Computed values

Within LDA, polar orthorhombic (Pca21) HfO2 with V on 12.5% of the cation sites and N on 6.25% of the anion sites (stress-free, one quasi-random Hf28V4O60N4 cell) (remark: not checked against measurements) is found to have an average ion-clamped dielectric constant ε_∞ of 5.64. Within HSE06 on r2SCAN geometries, an O atom (bonded to 2 In and 2 Zn; to 2 In, 1 Ga and 2 Zn without the defect; 3.25 Å from the defect) at interstitial H (charge +1; as a hydroxyl; nearest metals In at 2.5 Å, Zn at 2.5 Å, Zn at 2.8 Å, In at 2.9 Å and In at 3.0 Å) in amorphous 3:2:1 indium-gallium-zinc oxide (remark: such values missed their lab check; a learned potential made the glass) is found to have a ¹⁷O quadrupole coupling constant (C_Q) of -1.12 MHz. tantalum on the Al sublattice at the Σ3 (111)[1-10] symmetric tilt grain boundary in NiAl with the CsCl structure (solute concentration per unit boundary area: 3.52 nm⁻²) was studied in r2SCAN, where its closest Ta-Ni approach equals 2.59 Å, its closest Ta-Al approach equals 2.98 Å, its net Bader charge of the Ta solute atom equals 1.26 e and its segregation-induced normal expansion of the grain boundary, relative to the undecorated boundary equals 0.13 Å. an excess W atom in non-crystalline GeS2 (Fermi level at the middle of the band gap) was studied in PBEsol on r2SCAN geometries (remark: not checked against measurements; a learned potential made the glass; no lower charge was tried; the guest binds to a flaw of the glass in some cells), where its charge state with the lowest formation energy equals 0.00 e. An H atom (of a hydroxyl; nearest O at 0.997 and 1.70 Å; its O has Zn at 2.03 Å (which has 5 O), Zn at 2.06 Å (4 O), In at 2.33 Å (6 O)) at interstitial H (charge +1; as a hydroxyl; nearest metals Zn at 2.4 Å, In at 2.5 Å, Zn at 2.5 Å, In at 2.6 Å and Zn at 2.7 Å) in amorphous 1:1:4 indium-gallium-zinc oxide was studied in r2SCAN (remark: such values missed their lab check, which had only other elements; a learned potential made the glass; includes a lasting rearrangement of the glass), where its ²H quadrupole coupling constant C_Q equals 0.199 MHz and its quadrupole asymmetry parameter η equals 0.09. interfacial Ar in the Mo(110)/Al2O3(0001) coincidence interface (alpha polymorph of Al2O3, Al-terminated) (areal solute density 1/0.77 nm⁻², commensurate 11:4 surface cells, θ = 7.1°, ε(Al2O3) = 2.4%, -3.9%) was studied in r2SCAN (remark: not checked against measurements; an idealized interface, with no sites tried inside the Al2O3; the cell's two interfaces act on each other across the thin layer; a lower, rearranged form isn't counted), where its surface segregation energy E_seg^surf relative to substitution in bulk Mo, solute on the Mo fracture surface (negative if bound) equals -8.63 eV. The reaction PH3(g) → PH2* + H* (dissociative adsorption; PH2 goes to the Al atom and H to the N atom) at two top atoms that face each other across a trough (bare Al and bare N) on clean AlN(10-10) surface (slab area 1.23 nm² per cell) was studied in r2SCAN+rVV10 (remark: charges from the smooth valence density), where its effective Bader charge at the TS geometry of the Al atom taking part in the reaction equals 2.36 e, its effective Bader charge at the TS geometry of the N atom taking part in the reaction equals -2.24 e, its effective Bader charge at the TS geometry of the P atom taking part in the reaction equals 0.73 e and its effective Bader charge at the TS geometry of the H atom taking part in the reaction equals 0.06 e. Within ωB97X-D3(BJ), the reactant-side complex on the gas-phase abstraction pathway from Si(CH3)4 + O to Si(CH2)(CH3)3 + OH (multiplicity = 3) is found to have a scissile C–H bond distance of 1.10 Å, a C-H Mayer bond order (bond broken by the reaction) of 0.93, a separation of the oxygen and hydrogen atoms between which the reaction forms a bond of 2.61 Å and a Mayer bond order for the oxygen–hydrogen bond established in the course of the reaction of 0.00. Within r2SCAN+rVV10, 6-atom Nb cluster on the Ta(110) surface (non-reacted adsorption configuration) (remark: this method missed its lab check) is found to have a heaped or upright minus flat-lying energy difference of 0.71 eV. The Te_Si–Ge_Si complex in Si (charge +1, spin 1/2, about C3v symmetry, nucleus: Si with 4 Si at 2.35 to 2.36 Å, 5.73 Å from the atom with the most spin, mean of 3 alike) was studied in DD-PBE0 on HSE06 geometries (remark: probably depends on the cell's size; sensitive to the k-mesh), where its net unpaired spin inside the atomic Voronoi polyhedron equals 0.005 electrons. An In atom (bonded to 5 O; 2.64 Å from the defect) at an O vacancy holding two H (charge +2; as one H on metal and a hydroxyl; the missing O was bonded to 2 In and 2 Zn; nearest metals In at 1.9 Å, Zn at 2.1 Å, Zn at 2.2 Å, In at 2.6 Å and Zn at 3.7 Å) in amorphous 5:1:3 indium-gallium-zinc oxide was studied in r2SCAN (remark: such values missed their lab check, which had only other elements; a learned potential made the glass), where its C_Q(¹¹⁵In) equals 203 MHz and its quadrupole asymmetry parameter η equals 0.72. an isolated slab with 6 metal-atom layers built from bulk ferroelectric Pca21 Hf0.5Zr0.5O2 in the (010) orientation (polar axis c, Hf and Zr in alternate planes, 2×1 cell, bare, doped with 2 Y for Hf and 1 O vacancy per 53 Å² cell, dopants in the outermost cation layer) was studied in one-shot HSE06 on r2SCAN+rVV10 orbitals and geometries (remark: the same calculation in r2SCAN+rVV10 missed its lab check; includes a rearrangement of a face with the dopants in the middle), where its E_seg (vs. film center, negative = favorable) equals 0.156 eV per Y. Within r2SCAN, a suspended (0001)-oriented film, 0.65 nm in thickness, of hexagonal Os (P6_3/mmc) (3 atomic layers thick, top surface covered by an ordered oxygen overlayer at 7.7 atoms nm⁻², T = 300 K, current ∥ [11-20]) (remark: not checked against measurements) is found to have a width-normalised Sharvin conductance G_Sh/W of 7.53 G₀/nm, a ballistic Landauer conductance per cross-sectional area G/A of 0.901 ×10¹⁵ S/m², a conductance per unit cross section relative to bulk in the ballistic limit of 0.767, a σ/σ_bulk in the constant relaxation time approximation with τ = τ_bulk of 0.446 and a ballistic conductance normalised by that of the bare film for the same transport direction of 0.609. Within DD-PBE0 on HSE06 geometries, the O_N–Al_Si complex in sinoite (Si2N2O) (spin-1/2 center with charge +1 and roughly C1 symmetry) is found to have a total aluminum spin population of -0.01 electrons, a total nitrogen spin population of 0.94 electrons, a total oxygen spin population of 0.07 electrons and a total silicon spin population of -0.01 electrons. The reaction O-Sb(NMe2)2* + H2S → O-Sb(NMe2)(SH)* + HNMe2 (co-reactant's ligand exchange; following O-H* + Sb(NMe2)3 → O-Sb(NMe2)2* + HNMe2; the grafted Sb is bonded to one O of the surface) on hydroxylated α-cristobalite SiO2(101) with 4.9 single silanols per nm² (periodic surface cell, 1.63 nm²) was studied in RPBE//r2SCAN+rVV10 (remark: not checked against measurements), where its adsorption energy prior to reaction, negative for binding equals -0.08 eV, its net reaction energy including product desorption, from separated reactants to separated products equals -0.86 eV, its reaction energy ΔE, separated reactants → adsorbed products (before desorption) equals -0.33 eV and its desorption energy E_des (gaseous product) equals -0.53 eV. cubic SrF2 (Fm-3m) (fluorite structure, uniaxial tension along [110], all other stress components relaxed) was studied in RPBE (remark: the same calculation in r2SCAN missed its lab check; in r2SCAN an instability sets in before the peak), where its ideal tensile strength (ITS, first local maximum in true stress) equals 7.03 GPa.